r²SCAN+rVV10 run on Pd3Se4 (R-3m) finished: bulk over shear modulus = 2.57, longitudinal sound speed = 3.64 km/s, transverse sound speed = 1.84 km/s, mean sound speed = 2.06 km/s, Debye temperature = 228 K, minimum lattice thermal conductivity = 0.56 W/(m K)
r²SCAN+rVV10 run on CH3O4PZn (R-3) finished: bulk over shear modulus = 1.45, longitudinal sound speed = 5.05 km/s, transverse sound speed = 3.03 km/s, mean sound speed = 3.35 km/s, Debye temperature = 474 K, minimum lattice thermal conductivity = 1.4 W/(m K)
r²SCAN run on Au2GaAl6 (Immm) (remark: metallic, and in good metals electrons carry most of the heat) finished: bulk over shear modulus = 2.01, longitudinal sound speed = 5.19 km/s, transverse sound speed = 2.84 km/s, mean sound speed = 3.16 km/s, Debye temperature = 359 K, minimum lattice thermal conductivity = 0.88 W/(m K)
r²SCAN run on TiMn6Al6 (Imm2) (remark: metallic, and in good metals electrons carry most of the heat) finished: bulk over shear modulus = 1.21, longitudinal sound speed = 6.55 km/s, transverse sound speed = 4.11 km/s, mean sound speed = 4.52 km/s, Debye temperature = 550 K, minimum lattice thermal conductivity = 1.4 W/(m K)
r²SCAN run on HfCoRuGa (F-43m) finished: bulk over shear modulus = 1.96, longitudinal sound speed = 5.41 km/s, transverse sound speed = 2.98 km/s, mean sound speed = 3.32 km/s, Debye temperature = 408 K, minimum lattice thermal conductivity = 1.1 W/(m K)
r²SCAN+rVV10 run on InSnSb (R3m) (remark: metallic, and in good metals electrons carry most of the heat) finished: bulk over shear modulus = 1.94, longitudinal sound speed = 3.15 km/s, transverse sound speed = 1.74 km/s, mean sound speed = 1.94 km/s, Debye temperature = 188 K, minimum lattice thermal conductivity = 0.39 W/(m K)
r²SCAN run on Nd3TaO7 (Cmcm) finished: bulk over shear modulus = 1.88, longitudinal sound speed = 6.07 km/s, transverse sound speed = 3.39 km/s, mean sound speed = 3.77 km/s, Debye temperature = 460 K, minimum lattice thermal conductivity = 1.2 W/(m K)
r²SCAN+rVV10 run on AgSn2SeS3 (R-3m) (remark: metallic, and in good metals electrons carry most of the heat) finished: bulk over shear modulus = 4.47, longitudinal sound speed = 3.43 km/s, transverse sound speed = 1.43 km/s, mean sound speed = 1.61 km/s, Debye temperature = 167 K, minimum lattice thermal conductivity = 0.42 W/(m K)
r²SCAN run on Sc5Zr3 (Pmn21) (remark: metallic, and in good metals electrons carry most of the heat) finished: bulk over shear modulus = 1.83, longitudinal sound speed = 5.28 km/s, transverse sound speed = 2.97 km/s, mean sound speed = 3.30 km/s, Debye temperature = 340 K, minimum lattice thermal conductivity = 0.75 W/(m K)
r²SCAN run on LaAg10Zn2 (Fmmm) (remark: metallic, and in good metals electrons carry most of the heat) finished: bulk over shear modulus = 3.80, longitudinal sound speed = 3.67 km/s, transverse sound speed = 1.62 km/s, mean sound speed = 1.83 km/s, Debye temperature = 206 K, minimum lattice thermal conductivity = 0.55 W/(m K)
r²SCAN run on YFeCo2 (R-3m) (remark: metallic, and in good metals electrons carry most of the heat) finished: bulk over shear modulus = 2.88, longitudinal sound speed = 5.05 km/s, transverse sound speed = 2.46 km/s, mean sound speed = 2.76 km/s, Debye temperature = 334 K, minimum lattice thermal conductivity = 0.91 W/(m K)
r²SCAN+rVV10 run on Tl5Se2Br (I4/mcm) finished: bulk over shear modulus = 2.07, longitudinal sound speed = 2.30 km/s, transverse sound speed = 1.24 km/s, mean sound speed = 1.39 km/s, Debye temperature = 133 K, minimum lattice thermal conductivity = 0.28 W/(m K)
r²SCAN+rVV10 run on MgCd4S5 (R3m) finished: bulk over shear modulus = 3.72, longitudinal sound speed = 4.44 km/s, transverse sound speed = 1.98 km/s, mean sound speed = 2.23 km/s, Debye temperature = 229 K, minimum lattice thermal conductivity = 0.55 W/(m K)
r²SCAN run on Gd2Cu2O2SeS (P4mm) finished: bulk over shear modulus = 2.22, longitudinal sound speed = 4.44 km/s, transverse sound speed = 2.36 km/s, mean sound speed = 2.63 km/s, Debye temperature = 310 K, minimum lattice thermal conductivity = 0.80 W/(m K)
r²SCAN run on BaBiO3 (C2/m) (remark: metallic, and in good metals electrons carry most of the heat) finished: bulk over shear modulus = 1.49, longitudinal sound speed = 4.05 km/s, transverse sound speed = 2.41 km/s, mean sound speed = 2.67 km/s, Debye temperature = 309 K, minimum lattice thermal conductivity = 0.75 W/(m K)
r²SCAN+rVV10 run on SrCaZnSbAs (Cmc21) finished: bulk over shear modulus = 1.68, longitudinal sound speed = 4.19 km/s, transverse sound speed = 2.41 km/s, mean sound speed = 2.68 km/s, Debye temperature = 265 K, minimum lattice thermal conductivity = 0.55 W/(m K)